Compound & Symmetry & Case & Functional & Remark & D$_0$(formula unit), net transport, not tracer [cm²/s] \\
\hline
cubic Al-Ca compound Al$_2$Ca & Fd$\bar{3}$m & 0.2 at.% excess Al & r2SCAN + transition-state theory with r2SCAN vibrations & this method missed its lab check on diffusion in compounds; a lower path may exist & 2e-07 \\